First-principles data

The (0001) surface of Mg₂ScCr₃S₈ (R3̄m, #166) (top layer half a layer of Sc, then Mg) was studied in r²SCAN, where its Cr magnetic moment (topmost sites, within atomic spheres) equals 2.77 Bohr magnetons.
The (001) surface of EuAuIn₄ (Cmcm, #63) (top layer half a layer of In, then In and EuAuIn) was studied in r²SCAN, where its Eu magnetic moment (topmost sites, within atomic spheres) equals 6.91 Bohr magnetons.
The (100) surface of pseudobrookite Fe₂TiO₅ (top layer half a layer of Fe₂TiO₅, then Fe₂TiO₅) was studied in r2SCAN+U, where its Fe magnetic moment (topmost sites, within atomic spheres) equals 3.82 Bohr magnetons.
Within r²SCAN, the (011̄5) surface of Fe₂Co₂Ge (R3̄m, #166) (top layer Fe₂Co₂Ge, then Fe₂Co₂Ge) is found to have a Co magnetic moment (topmost sites, within atomic spheres) of 1.75 Bohr magnetons and a Fe magnetic moment (topmost sites, within atomic spheres) of 2.99 Bohr magnetons.
The (101̄1) surface of La₃MoO₆ (R3̄, #148) (top layer half a layer of Mo, then O) was studied in r2SCAN+U, where its Mo magnetic moment (topmost sites, within atomic spheres) equals 1.25 Bohr magnetons.
Within r2SCAN+U, the (010) surface of CaV₂O₄ (P2₁/c, #14) (top layer O, then O and Ca) is found to have a V magnetic moment (topmost sites, within atomic spheres) of 1.43 Bohr magnetons.
Within r2SCAN+U, the (201̄) surface of Ti₃O₅ (C2/m, #12) (top layer O, then Ti₂O₂) is found to have a Ti magnetic moment (topmost sites, within atomic spheres) of 0.59 Bohr magnetons.
The (101̄1) surface of NiCu (P6₃/mmc, #194) (top layer half a layer of Cu, then Ni) was studied in r²SCAN, where its Ni magnetic moment (topmost sites, within atomic spheres) equals 0.68 Bohr magnetons.